DFT results

| Formula | Space group | lab value | Theory | Result |
|---|---|---|---|---|
| ThIrH5 | Pmc21 | - | DFT (r2SCAN) | density 10.67 g/cm³; energy above competing phases 91 meV/atom; cohesive energy 3.92 eV/atom; states at Fermi level 0.01 per eV per atom |
| orthorhombic Mg3 O4 V1 | Cmmm, no. 65 | - | r2SCAN+U | density 4.10 g/cm³; energy above competing phases 5 meV/atom |
| monoclinic As1 O4 Sb1 | P2<sub>1</sub>/m, no. 11 | - | r2SCAN+D4 | density 4.88 g/cm³; energy above competing phases 26 meV/atom |
| tetragonal Ca1 F1 Sb1 Zn1 | P4/nmm, no. 129 | - | DFT-PBE | density 4.99 g/cm³; energy above competing phases 47 meV/atom; cohesive energy 3.42 eV/atom |
| tetragonal Ni2 Sb2 V1 | I-42d, no. 122 | - | r2SCAN+rVV10 | density 7.33 g/cm³; cohesive energy 4.24 eV/atom; states at Fermi level 0.633 per eV per atom |
| Mg2Ni3FeO8 | R3m | - | DFT (r2SCAN) | density 4.90 g/cm³; energy above competing phases 19 meV/atom; cohesive energy 4.92 eV/atom |
| rhombohedral F6 K1 P1 | R-3, no. 148 | F6 K1 P1 (phase not stated): density 2.55 g/cm³ (298 K) | DFT (r2SCAN) | density 2.95 g/cm³; energy above competing phases -194 meV/atom; cohesive energy 4.21 eV/atom |
| tetragonal Bi1 O2 | P4<sub>2</sub>/mnm, no. 136 | - | hybrid DFT (HSE06) | density 8.80 g/cm³ |
| rhombohedral H12 Li5 Pt2 | R-3m, no. 166 | - | DFT (r2SCAN) | density 4.41 g/cm³; energy above competing phases 64 meV/atom; cohesive energy 2.86 eV/atom; states at Fermi level 0.08 per eV per atom |
| trigonal La1 Li3 P2 | P-3m1, no. 164 | - | DFT (r2SCAN) | density 3.43 g/cm³; energy above competing phases -17 meV/atom; cohesive energy 3.73 eV/atom |
| Zr2Ni2H | Pm | - | DFT (r2SCAN) | density 7.38 g/cm³; energy above competing phases 56 meV/atom; cohesive energy 5.05 eV/atom; states at Fermi level 0.50 per eV per atom |
| tetragonal Si | I-42d, no. 122 | Si (Fd-3m): density 2.34 g/cm³ (approximate) | LAK | density 2.11 g/cm³; energy above competing phases 110 meV/atom |
| trigonal K1 Li3 S2 | P-3m1, no. 164 | - | r2SCAN+rVV10 | density 1.92 g/cm³; energy above competing phases 46 meV/atom; cohesive energy 3.42 eV/atom |
| LiEu2ZnIn2 | P-6m2 | - | DFT (r2SCAN) | density 6.40 g/cm³; energy above competing phases 71 meV/atom; cohesive energy 2.43 eV/atom; states at Fermi level 0.82 per eV per atom |
| monoclinic Co3 H2 K2 O10 V2 | C2/m, no. 12 | - | r2SCAN+U | density 3.76 g/cm³; energy above competing phases -19 meV/atom |
| monoclinic Fe1 O4 Sb1 | Cm, no. 8 | Fe1 O4 Sb1 (rutile, P42/mnm): density 6 g/cm³ (powder) | r2SCAN+U | density 6.01 g/cm³; energy above competing phases 10 meV/atom |
| tetragonal As2 Cs1 Rh2 | I4/mmm, no. 139 | - | DFT (r2SCAN) | density 6.76 g/cm³; energy above competing phases -142 meV/atom; cohesive energy 4.19 eV/atom; states at Fermi level 0.29 per eV per atom |
| orthorhombic As3 K5 Pb3 | Pnma, no. 62 | - | r2SCAN+rVV10 | density 4.51 g/cm³; energy above competing phases -2 meV/atom; cohesive energy 2.59 eV/atom |
| trigonal Er1 O8 P2 Rb3 | P-3m1, no. 164 | - | DFT (r2SCAN) | density 4.53 g/cm³; energy above competing phases -35 meV/atom |
| BaRu2Ge2 | I4/mmm | - | DFT (r2SCAN) | density 7.54 g/cm³; energy above competing phases 26 meV/atom; states at Fermi level 0.36 per eV per atom |
| monoclinic Cl4 Cs2 F2 V1 | C2/m, no. 12 | - | r2SCAN+rVV10 | density 3.35 g/cm³; energy above competing phases -5 meV/atom; cohesive energy 3.92 eV/atom |
| MnAuSn2 | P-3m1 | - | DFT (r2SCAN) | density 9.24 g/cm³; energy above competing phases 84 meV/atom; cohesive energy 3.40 eV/atom; states at Fermi level 0.36 per eV per atom |
| Tl2Mn3S4 | Ibam | - | r2SCAN+rVV10 | density 5.66 g/cm³; energy above competing phases -8 meV/atom; cohesive energy 3.93 eV/atom |
| cubic Fe4 Ti1 Zr1 | F-43m, no. 216 | - | DFT (r2SCAN) | density 7.11 g/cm³; energy above competing phases 0 meV/atom; cohesive energy 5.05 eV/atom; states at Fermi level 0.66 per eV per atom |